First-principles data

1. GaSb2O4Br (space group P4/mmm): TASK calculated minimum direct band gap 2.902 eV